We ran HSE06 on r2SCAN geometries on an In atom (with a share of the trapped electrons; neighbours O at 2.16, 2.18, 2.24, 2.25 and 2.28 Å; nearest metal In at 2.80 Å; 4.8 Å from the defect) at interstitial H (charge -1; as a hydroxyl; nearest metals In at 2.6 Å, In at 2.7 Å, In at 2.8 Å, In at 2.8 Å and Zn at 3.1 Å) in a-In–Ga–Zn–O with cation ratio In:Ga:Zn = 4:2:3 (remark: such values missed their lab check, which had only other elements; a learned potential made the glass; it may ionize in a larger cell; metals trap two of the electrons, and in HSE06 such forms are almost never as stable as charge +1; includes a lasting rearrangement of the glass) and found that its ¹¹⁵In NQCC (C_Q) is -133 MHz and its EFG asymmetry parameter η is 0.44.
When an In atom (bonded to 5 O; 3.63 Å from the defect) at interstitial H (charge -1; as H on metal; nearest metals Zn at 1.6 Å, Ga at 1.8 Å, Zn at 2.8 Å, Zn at 2.9 Å and Ga at 2.9 Å) in amorphous In-Ga-Zn oxide (In:Ga:Zn = 1:3:2) is calculated with LAK on r2SCAN geometries (remark: such values missed their lab check, which had only other elements; a learned potential made the glass; usually not the lowest form at this charge), the ¹¹⁵In NQCC (C_Q) is -156 MHz.
When an In atom (bonded to 6 O; 2.60 Å from the defect) at interstitial H (charge -1; as a hydroxyl; nearest metals Ga at 2.3 Å, In at 2.6 Å, In at 2.7 Å, Ga at 2.7 Å and In at 2.9 Å) in a-In–Ga–Zn–O with cation ratio In:Ga:Zn = 2:2:1 is calculated with LAK on r2SCAN geometries (remark: such values missed their lab check, which had only other elements; a learned potential made the glass; the structure isn't a minimum in HSE06; metals trap two of the electrons, and in HSE06 such forms are almost never as stable as charge +1; the sign means little, as η is near 1), the ¹¹⁵In NQCC (C_Q) is -183 MHz.
When an In atom (bonded to 5 O; 3.55 Å from the defect) at interstitial H (charge -1; as H on metal; nearest metals Ga at 1.6 Å, Ga at 2.1 Å, Ga at 3.1 Å, In at 3.2 Å and In at 3.2 Å) in a-In–Ga–Zn–O with cation ratio In:Ga:Zn = 3:1:1 is calculated with LAK on r2SCAN geometries (remark: such values missed their lab check, which had only other elements; a learned potential made the glass; usually not the lowest form at this charge), the ¹¹⁵In NQCC (C_Q) is -193 MHz.
We ran HSE06 on r2SCAN geometries on an In atom (bonded to 6 O at 2.07 to 2.31 Å) (the higher in coupling of 2 such) in a-In-Zn-O (cation ratio In:Zn = 1:1) (defect-free quenched configuration #2) (remark: such values missed their lab check, which had only other elements; a learned potential made the glass) and found that its ¹¹⁵In NQCC (C_Q) is 201 MHz.
When an In atom (bonded to 5 O; 3.33 Å from the defect) at interstitial H (charge -1; as a hydroxyl; nearest metals Ga at 2.4 Å, Zn at 2.8 Å, In at 2.9 Å, Ga at 3.0 Å and Ga at 3.2 Å) in a-InGaZnO4 at a low density of 5.24 g/cm³ is calculated with r2SCAN (remark: such values missed their lab check, which had only other elements; a learned potential made the glass; it may ionize in a larger cell; metals trap two of the electrons, and in HSE06 such forms are almost never as stable as charge +1; includes a lasting rearrangement of the glass), the ¹¹⁵In NQCC (C_Q) is 208 MHz and the EFG asymmetry parameter η is 0.47.
When an In atom (bonded to 6 O; 3.75 Å from the defect) at interstitial H (charge -1; as a hydroxyl; nearest metals Ga at 2.4 Å, In at 2.7 Å, In at 2.9 Å, Zn at 2.9 Å and In at 3.1 Å) in a-In–Ga–Zn–O with cation ratio In:Ga:Zn = 2:1:1 is calculated with HSE06 on r2SCAN geometries (remark: such values missed their lab check, which had only other elements; a learned potential made the glass; the structure isn't a minimum in HSE06; it may ionize in a larger cell; metals trap two of the electrons, and in HSE06 such forms are almost never as stable as charge +1; includes a lasting rearrangement of the glass; the sign means little, as η is near 1), the ¹¹⁵In NQCC (C_Q) is 134 MHz.
When an In atom (bonded to 6 O; 3.06 Å from the defect) at interstitial H (charge -1; as a hydroxyl; nearest metals Zn at 2.3 Å, Zn at 2.4 Å, In at 2.7 Å, In at 2.7 Å and In at 3.1 Å) in a-In–Ga–Zn–O with cation ratio In:Ga:Zn = 5:1:6 is calculated with LAK on r2SCAN geometries (remark: such values missed their lab check, which had only other elements; a learned potential made the glass; metals trap two of the electrons, and in HSE06 such forms are almost never as stable as charge +1; includes a lasting rearrangement of the glass), the ¹¹⁵In NQCC (C_Q) is -198 MHz.